r2SCAN+rVV10 run on a shorted capacitor of tetragonal (P4mm) PbTiO3 (001) on SrO-ended SrRuO3(001) and under Ag(001), 17 cation planes thick, ending in TiO2, cubic perovskite SrRuO3 and fcc Ag strained to fit the film, abrupt single-domain model, polarized away from the top interface, reached by spontaneous reversal from the opposite polarity, planes counted from the interface that the polarization points away from (remark: not checked against measurements; the top electrode is strained by up to 5.0%) finished: density of states at the Fermi level in cation plane 13 = 0.054 per eV per cation, density of states at the Fermi level in cation plane 14 = 0.0023 per eV per cation, density of states at the Fermi level in cation plane 15 = 0.29 per eV per cation, density of states at the Fermi level in cation plane 16 = 0.0044 per eV per cation, density of states at the Fermi level in cation plane 17 = 0.26 per eV per cation
HSE06 hybrid DFT run on hexagonal La2O3 (P-3m1), Bi on La's site, with the pure elements as reservoirs (remark: a hybrid suits this metal reservoir poorly; not checked against measurements) finished: formation energy with Fermi level at valence band top (charge -2) = 13.92 eV
LDA on r2SCAN+rVV10 geometries run on unsupported 6-cation-layer Hf0.5Zr0.5O2 (101) slab cleaved from the tetragonal P42/nmc phase, indexed on a 3.6 × 3.6 × 5.2 Å cell, Hf and Zr in alternate planes, with 2 H2O taken up on each face, doped with 1 Sr for Hf and 1 O vacancy per 45 Å² cell, dopants in the middle layers (remark: not checked against measurements; sensitive to the arrangement of H; its sign can depend on which middle layer the dopants took) finished: change on doping in the vacuum-level step (face with the higher vacuum level before doping minus face with the lower vacuum level before doping) = -0.05 eV
RPBE//rev-vdW-DF2 run on N2H4* → NH2NH* + H* step on ruthenium(0001) carrying 1.3 preadsorbed 1,3-cyclohexadiene (chd) molecules per nm², 1.59 nm² cell, chd: 1,3-cyclohexadiene (remark: not checked against measurements; the search may have missed a lower arrangement of the layer) finished: reaction energy (each species adsorbed separately) = -0.70 eV
rev-vdW-DF2 on r2SCAN+rVV10 geometries run on amorphous hydrogenated silicon-rich nitride (SiN:H) with 13 atomic percent hydrogen (simulation cell Si52N56H16), reaction Si-H + HBr → Si-Br + H2 of one molecule with one Si-H bond, one typical 1.48 Å Si–H bond, bonded neighbours: 1 H and 3 N for the target Si, 1 Si for the outgoing H (remark: the same calculation in r2SCAN+rVV10 missed its lab check on reaction energies; the glass is a bond-switching model; the molecule splits at another bond first) finished: reaction energy (from the free gas and the empty glass, with the by-product removed to the gas, negative if favourable) = -0.77 eV
rev-vdW-DF2//r2SCAN+rVV10 run on beta-PbF2 (111), reaction Pb* + F* + HI(g) → PbI* + HF(g) at a top Pb atom (originally bonded to 7 F), 1.35 nm² surface cell (remark: not checked against measurements; may include a rearrangement of the surface) finished: reaction energy of the ligand's uptake = -0.17 eV
RPBE on rescaled rev-vdW-DF2 geometries run on outward diffusion of O at the Pt(111) surface, the most weakly bound atom of an adsorbed layer of 10.6 O atoms/nm² (5 per cell), with the others left on the surface, from its most stable site 2.15 to 4.3 Å deep to that up to 2.15 Å deep (remark: not checked against measurements; the layer reconstructs the surface, and other reconstructions may be lower; a whole plane shifted sideways, so it may depend on the slab's size; metastable, as a structure with a displaced host atom lies lower; the saddle leads to a state with a displaced host atom; not the effective barrier, as the route passes a lower minimum that would trap the atom) finished: energy of the saddle point relative to the starting site (without zero-point energy) = 0.18 eV
HSE06-D3(BJ)//r2SCAN+rVV10 with a ωB97M-V cluster correction run on H-terminated Si0.5Ge0.5(100)-(2×1) with one H per dimer atom, etch step H(g) → H (on the site's neighbour Si), with none of the surface's bonds parted (the first reaction of H• near the Ge-Si back bond of (*Ge)(*Si)GeH2; once the site has reacted with 1 H2), near the site: one Si that starts bonded to Si at 2.35, Si at 2.37, Si at 2.38 and Ge at 2.39 Å, 1.22 nm² cell (remark: not checked against measurements; one random arrangement of the alloy) finished: reaction energy (from the separated reactants to the product) = -0.53 eV
HISS run on m-HfO2, defect pair of an interstitial N atom and a Ti atom occupying a Hf lattice site, spin magnetic moments of 1 and 0 μB in charge states 0 and -1, respectively (remark: one charge is never the lowest (negative U); the host also self-traps holes; such values missed their lab check) finished: vertical emission energy if radiative (hole capture at charge -1) = 1.54 eV, vertical photoionization energy (hole release from charge 0) = 4.78 eV
harmonic transition-state theory on RPBE//rev-vdW-DF2 run on Co(CH2CHCH2)(CO)3* → Co(CH2CHCH2)(CO)2* + CO* on the (100) face of CoSi, Co/Si-terminated, with 15.4 H nm⁻² preadsorbed, surface cell area 1.56 nm² (remark: may be too fast, as any rise to the separated fragments isn't counted) finished: log10 of the reaction probability per collision from the gas (300 °C, if the layer doesn't block it) = -16.9
HSE06 ΔSCF on r2SCAN geometries run on ordered Hf0.5Zr0.5O2 (Pc, no. 7), defect pair of a Si atom occupying a Hf lattice site and a N atom occupying an O lattice site, polar orthorhombic phase, Hf and Zr in alternate (001) planes, charge +3, on the O site with 2 Hf at 2.04 to 2.13 Å and 1 Zr at 2.17 Å, atom: Si with 4 O at 1.69 to 1.80 Å and 1 N at 1.81 Å, part of the defect (remark: such values missed their lab check; the frozen core may make Si's shifts 10 to 20% too large) finished: core-level Si 2p binding-energy shift (relative to Si on Hf's site at charge 0) = 0.24 eV
HSE06 hybrid DFT run on Si on C's site near the interface of nitrided SiO2 on 4H-SiC(11-20), 6.8 Å into the 4H-SiC from interface 2, at a site bonded to 4 Si (remark: one site in one model; this method missed its lab check) finished: transition level above valence band of 4H-SiC (+1/0) = 0.30 eV, transition level below conduction band of 4H-SiC (+1/0) = 2.83 eV, transition level above valence band of amorphous SiO2 (+1/0) = 2.90 eV, transition level below conduction band of amorphous SiO2 (+1/0) = 4.58 eV
CCSD(T)//ωB97X-D3(BJ) run on gas-phase electron-impact dissociative ionization e + TaF4(NH2) → TaF3(NH2)⁺ + F + 2e (remark: not checked against measurements) finished: thermochemical threshold energy at 0 K = 13.06 eV
HSE06 on r2SCAN geometries run on MgZnO2 (Pmc21) with Sb on 12.5% of the Mg sites (2.6×10²¹ cm⁻³), ordered alloy, periodic array of neutral dopants, at the undoped r2SCAN lattice, site symmetry m, no spin-orbit coupling (remark: not checked against measurements; the host is distorted throughout the cell; another form is close in energy, and other methods may prefer it) finished: calculated gap between the doped cell's filled and empty bands (at the sampled k-points) = 1.016 eV
r2SCAN meta-GGA run on orthorhombic MoN (Pnma, no. 62), Au diffusing by the vacancy mechanism, substituting for Mo, with an Mo vacancy partner, cell setting b < c < a (remark: not checked against measurements; the perfect host can distort, which makes this less sure; a structure wasn't relaxed in its final electronic state) finished: solute-vacancy binding energy (positive if they attract) = 1.26 eV
LAK on r2SCAN geometries run on amorphous In-Ga oxide (In:Ga = 1:2), O atom (bonded to 2 In and 1 Ga at 1.88 to 2.16 Å), defect-free, quenched sample 5 (remark: such values missed their lab check; a learned potential made the glass) finished: quadrupole coupling C_Q of ¹⁷O = 3.97 MHz
r2SCAN meta-GGA run on CaF2 (Fm-3m), La on Ca's site next to La on Ca's site, in its lowest form at each charge (remark: the pair may not be bound; not checked against measurements) finished: lowest principal value of the elastic dipole (positive if it expands the crystal) (charge +2, Fermi level at the valence band top) = 13.3 eV, middle principal value of the elastic dipole (positive if it expands the crystal) (charge +2, Fermi level at the valence band top) = 13.5 eV, highest principal value of the elastic dipole (positive if it expands the crystal) (charge +2, Fermi level at the valence band top) = 13.7 eV
r2SCAN+rVV10 run on cluster of 6 Al atoms on α-cristobalite SiO2(101) terminated by 2.4 OSi(CH3)3 and 2.4 OH groups per square nanometer, most stable flat-lying geometry (remark: the flat form isn't level) finished: shortest Al-Al distance within the cluster = 2.48 Å, shortest distance to a surface H atom = 3.06 Å, net Hirshfeld spin moment on the cluster = 0.0 μB, adhesion energy against the free cluster frozen in this shape (positive if bound) = 0.51 eV
r2SCAN+rVV10 run on a-LaAlO3, reaction Al-O + H2S → Al-SH + H-O of one molecule with one Al-O bond, at a representative 1.76 Å Al–O bond, with the attacked Al coordinated by 4 O, and the leaving O by 2 Al and 1 La at 120° and 134° to that bond (remark: this method missed its lab check on reaction energies; a learned potential made the glass; other bonds change too; the search is unsure in glasses with a metal; the molecule falls apart with no barrier; the attacked bond doesn't fully break) finished: reaction energy (from the free gas and the empty glass, negative if favourable) = 2.07 eV
transition-state theory on RPBE//r2SCAN+rVV10 run on Si(100)-(2×1), with one H on each dimer atom, etch step (*Si)SiBr3 + Br(g) → *Si• + SiBr4(g) (Br• breaking the last Si-Si back bond; once the site has reacted with 2 HBr), 1.18 nm² cell (remark: r2SCAN+rVV10 missed its lab check on barriers; a barrierless path may exist; semilocal DFT tends to lower or remove radicals' barriers; the path was followed in a higher electronic state; without the halogen atom's spin-orbit coupling) finished: log10 of the rate of crossing the barrier in s⁻¹ (from the gas at 1 Torr, per free site, 25 °C) = -4.3, log10 of the rate of crossing the barrier in s⁻¹ (from the gas at 1 Torr, per free site, 250 °C) = -0.8, log10 of the rate of crossing the barrier in s⁻¹ (from the gas at 1 Torr, per free site, 600 °C) = 1.2
PBEsol on rescaled r2SCAN geometries run on PtAl2 (Fm-3m), Br trapped at a vacancy of Pt, Br next to 8 Al, including the vacancy's formation, Br taken from Br2 gas, removed Pt referred to the pure element (remark: not checked against measurements) finished: solution energy (without zero-point energy) = 2.25 eV, solution energy (with zero-point energy from r2SCAN) = 2.26 eV
r2SCAN meta-GGA run on a-GaZnO (Ga:Zn = 1:2), O atom (bonded to 1 Ga and 3 Zn; 3.44 Å from the defect) at an O vacancy holding one H (charge +1; as H on metal; the missing O was bonded to 4 Zn; nearest metals Zn at 1.7 Å, Zn at 2.0 Å, Zn at 2.2 Å, Zn at 2.7 Å and Zn at 3.2 Å) (remark: such values missed their lab check; a learned potential made the glass) finished: quadrupole coupling C_Q of ¹⁷O = 2.42 MHz, field-gradient asymmetry η = 0.79
r2SCAN meta-GGA run on tetragonal Ti2N (P42/mnm, no. 136), Rh atom occupying a N lattice site, element-rich limits at μi = μi(pure element) or where a vacancy formation energy reaches zero, other compounds neglected (remark: not checked against measurements) finished: solution energy (Ti-rich, Rh from bulk Rh) = 2.43 eV, solution energy (N-rich, Rh from bulk Rh) = 6.83 eV
r2SCAN+rVV10 on rescaled rev-vdW-DF2 geometries run on subsurface F_i beneath Si/Ti-terminated TiSi(210), axes b < c < a, the most weakly bound atom of an adsorbed layer of 10.3 F atoms/nm² (10 per cell), with the others left on the surface, most stable site up to 2.15 Å deep (remark: the same calculation in rev-vdW-DF2 missed its lab check on pure metals; metastable, as a structure with a displaced host atom lies over 1 eV lower; reference state: metastable, as a structure with a displaced host atom lies lower) finished: energy relative to F on the surface = 2.42 eV
r2SCAN + one-dimensional multiphonon theory with HSE06 coupling run on cubic diamond (C), substitutional Cl impurity, spin magnetic moments of 2 and 3 μB in charge states +1 and 0, respectively (remark: the spin is unsure; the carrier changes its orbital on the way; from an extrapolated curve; other routes probably dominate; such values missed their lab check badly, and real capture can be far faster) finished: direct multiphonon capture cross-section at 300 K (electron capture at charge +1) = 4.1e-20 cm², direct multiphonon capture cross-section at 300 K (hole capture at charge 0) = 6.7e-21 cm²
HSE06+rVV10 on r2SCAN+rVV10 geometries run on Cd adatom on a free-standing 1T-SnS2 monolayer containing a single top-layer S vacancy (remark: the same calculation in r2SCAN+rVV10 missed its lab check; may not be converged) finished: energy relative to the free atom (at the transition state for passing through) = 0.69 eV, energy relative to an adatom on the pristine sheet (at the transition state for passing through) = 0.94 eV
DD-RSH-CAM run on MgZnO2 (Pmc21), N on O's site, an ordered alloy, on the 2a site with 2 Mg + 2 Zn neighbours at a mean 1.98 Å finished: distance from the N atom to its nearest neighbour, Zn (charge 0) = 1.99 Å, displacement of the N atom from the lattice site (charge 0) = 0.10 Å, distance from the N atom to its nearest neighbour, Zn (charge -1) = 1.92 Å, displacement of the N atom from the lattice site (charge -1) = 0.04 Å
r2SCAN meta-GGA run on tetragonal NbAl3 (I4/mmm, no. 139), Cl bound to the Nb vacancy, Cl coordinated by 8 Al finished: Bader charge of Cl = -1.31 e, Bader volume of Cl = 20.5 Å³
ωB97X-D3(BJ) run on the gas-phase protolysis NbI5 + (CH3)2NNH2 → Nb(CH3N(CH3)NH)I4 + HI finished: reaction entropy at 298 K and 1 bar = -28.6 J/(mol K), zero-point contribution to the reaction enthalpy = -13.4 kJ/mol
harmonic transition-state theory on rev-vdW-DF2 run on reaction MoH2Cp2* → MoH2(cyclo[CCHCHCHCH])(Cp)* + H* on Si-terminated tetragonal MoSi2(112) precovered with 19.4 Mo per nm², surface cell area 1.65 nm² (remark: this method missed its lab check on clean surfaces' barriers; an adsorbate's ring lies on the surface, and has nearly left its metal; an adsorbed state may be short-lived; may be too fast, as any rise to the separated fragments isn't counted) finished: log10 of the forward rate constant in s⁻¹ (200 °C) = 10.0, log10 of the forward rate constant in s⁻¹ (300 °C) = 10.4, log10 of the forward rate constant in s⁻¹ (400 °C) = 10.8
r2SCAN meta-GGA run on amorphous In-Ga-Zn oxide (In:Ga:Zn = 1:4:1), Ga atom (bonded to 5 O; 3.92 Å from the defect) at an O vacancy (charge 0; the missing O was bonded to 2 Ga; nearest metals Ga at 1.7 Å, Ga at 1.7 Å, Zn at 2.7 Å, Ga at 2.9 Å and Zn at 3.1 Å) (remark: not checked against measurements; a learned potential made the glass; with the core hole its sign may differ) finished: initial-state Ga 1s binding-energy shift (relative to its element's mean in the defect-free film) = -0.02 eV, initial-state Ga 1s binding-energy shift (relative to the same atom without the defect) = 0.11 eV
HSE06 hybrid DFT run on O vacancy with 2 neighbouring Y substituted for 2 Hf, in the near-interface region of the monoclinic HfO2(001)/amorphous SiO2 stack, z = 0.2 Å into m-HfO2, with z = 0 at interface 1 (remark: one site in one model) finished: net spin moment (charge state -2) = 0.00 μB